- Li13Ga5 in Amm2: DFT-PBE magnetic moment per atom 0.0 μ_B/atom